First-principles data

## thermal Ir ALD process (precursor: (1,5-cyclooctadiene)(ethylcyclopentadienyl)iridium(I), reactants: O₂ then H₂, substrate: Ir(111)), doses: 10 Pa for 2 s then 100 Pa for 10 s then 100 Pa for 10 s, with 5 s purges, cod: 1,5-cyclooctadiene
a mean-field microkinetic model on rev-vdW-DF2 (worse than guessing on published processes) results
remark: this model missed its lab check; the model has no sink for the precursor's carbon, so any that stays limits growth; no growth of Ir, with solid C favoured; that may be false, as this functional puts deposition too far uphill
net growth per cycle (GPC) of Ir at 200 °C: 0.00 atoms/nm²

## thermal ALD of IrSi on Si-terminated IrSi(011) (axes b < a < c) from Ir(C2H4)2Cp, then SiH4, then H2, doses: 10 Pa for 2 s then 100 Pa for 10 s then 100 Pa for 10 s, with 5 s purges
a mean-field microkinetic model on optB88-vdW//rev-vdW-DF2 (worse than guessing on published processes) results
remark: this model missed its lab check; growth from the precursor alone may be false; the model has no sink for the precursor's carbon, so any that stays limits growth; no growth of IrSi, with solid SiC favoured; that may be false, as this functional puts deposition too far uphill
net growth per cycle (GPC) of Ir at 200 °C: 0.00 atoms/nm²
net growth per cycle (GPC) of Si at 200 °C: 0.00 atoms/nm²